Computed values

Within HSE06, LaPd4AlIn (space group I-4m2) (remark: doubtful: it includes the strain energy of another functional's geometry) is found to have a ΔH_mix relative to LaPd4In2 (I4/mmm) and LaPd4Al2 (I4/mmm) of 13.7 meV atom⁻¹.